Simulation summary

Formula	Case	Method	Remark	Result
the reaction SiHCl3* → SiHCl2* + Cl* on Si-terminated CoSi2(111) precovered with 3.4 acac per nm²	1.49 nm² cell, acac: acetylacetonate	RPBE//rev-vdW-DF2	the layer rearranges into a lower form than its reference; the layer has a lower arrangement that the search missed; the barrier may be too high, as the path starts above the reactants' lowest state; counts from the reactant's rearranged layer; the top may be too high, as its layer is in a higher form than the reactant's; the barrier may be too low, as DFT didn't follow the whole path; the reactant is unbound in this method, so this means little	activation barrier from the adsorbed reactant 2.76 eV
H loss from SiH3Cl* to give SiH2Cl* and H* on the Si-terminated (110) facet of Mo3Si already carrying 7.4 Br adatoms per nm²	supercell area of 1.35 nm²	rev-vdW-DF2	this method missed its lab check on clean surfaces' barriers; the layer rearranges into a higher form than its reference, and a lower one may exist	activation barrier from the adsorbed reactant 0.85 eV; reverse activation barrier from the separately adsorbed products 0.43 eV; energy of the transition state relative to the gas-phase reactant 0.59 eV
CH3CH2OH(ads) → CH3CH2O(ads) + H(ads) on Mo(110) at a (CH3)3CN precoverage of 2.9 nm⁻²	supercell area of 1.75 nm²	optB88-vdW//rev-vdW-DF2	the same calculation in rev-vdW-DF2 missed its lab check on clean surfaces' barriers	activation barrier from the adsorbed reactant 0.39 eV; reverse activation barrier from the separately adsorbed products 1.91 eV
the reaction CH3OH* → CH2OH* + H* on Ru(0001) precovered with 1.3 cod per nm²	1.59 nm² cell, cod: 1,5-cyclooctadiene	rev-vdW-DF2	this method missed its lab check on clean surfaces' barriers	activation barrier from the adsorbed reactant 0.75 eV; reverse activation barrier from the separately adsorbed products 1.04 eV
dissociation of CH3F* into CH3* and F* on the Si-terminated HfSi(210) surface (lattice parameters b < c < a)	-	RPBE//rev-vdW-DF2	a structure isn't fully relaxed	activation barrier from the adsorbed reactant 0.51 eV; energy of the transition state relative to the gas-phase reactant 0.34 eV
reaction Ir(EtCp)(cod)* → Ir(EtCp)* + cod* on Ir(111) precovered with 1.2 (EtCp) per nm²	1.61 nm² cell, cod: 1,5-cyclooctadiene	r2SCAN+rVV10//rev-vdW-DF2	the same calculation in rev-vdW-DF2 missed its lab check on clean surfaces' barriers; a lower path, on which other bonds change too, may exist; DFT didn't follow the whole path	activation barrier from the adsorbed reactant 2.14 eV; energy of the transition state relative to the gas-phase reactant 0.51 eV
surface reaction Cp_ad → cyclo[CCHCHCHCH]_ad + H_ad on Ti5Si3(0001) terminated by Si and Ti	-	r2SCAN+rVV10//rev-vdW-DF2	the same calculation in rev-vdW-DF2 missed its lab check; run without spin, with rev-vdW-DF2's change with spin added; the program warned about an electronic state	activation barrier from the adsorbed reactant 0.78 eV
the reaction N2* → 2 N* on Si-terminated Mo5Si3(110)	-	r2SCAN+rVV10//rev-vdW-DF2	the same calculation in rev-vdW-DF2 missed its lab check	activation barrier from the adsorbed reactant 1.35 eV; energy of the transition state relative to the gas-phase reactant 0.84 eV
the reaction AlHF* → AlH* + F* on Al/Ru-terminated RuAl(110)	-	RPBE//rev-vdW-DF2	the top lies below the separated reactants or products	activation barrier from the adsorbed reactant 1.59 eV
elementary step CH3CCH* → CH2CCH* + H* on the Al/Cu-terminated θ-CuAl2(101) surface	-	rev-vdW-DF2	this method missed its lab check	activation barrier from the adsorbed reactant 1.55 eV; energy of the transition state relative to the gas-phase reactant -0.38 eV
elementary step (CH3)3CNH2* → CH3C(CH2)(CH3)NH2* + H* on Rh(111) precovered with 1.9 cyclopentadienyl groups per nm²	supercell area of 1.57 nm²	optB88-vdW//rev-vdW-DF2	the same calculation in rev-vdW-DF2 missed its lab check on clean surfaces' barriers	activation barrier from the adsorbed reactant 0.90 eV
reaction HfH(cyclo[CCHCHCHCH])Cp(NH)Cl* → HfH(cyclo[CCHCHCHCH])(NH)Cl* + (Cp)* on Hf/N-terminated HfN(100)	-	rev-vdW-DF2	this method missed its lab check	activation barrier from the adsorbed reactant 1.56 eV